First-principles data

r²SCAN run on monoclinic hafnium oxide in No. 14, interstitial oxygen complexed with a substitutional tin impurity at the hafnium site, in the q = -2 charge state (remark: such values missed their lab check, which had only other elements; the frozen core may make Hf's shifts 10 to 20% too large) finished: Hf 4f XPS binding energy shift from the pristine host (initial-state approximation, one atom 2.1 Å away from the defect center) = -0.27 eV, Hf 4f XPS binding energy shift from the pristine host (initial-state approximation, one atom 2.3 Å away from the defect center) = -0.57 eV, Hf 4f XPS binding energy shift from the pristine host (initial-state approximation, one atom 3.7 Å away from the defect center) = -0.42 eV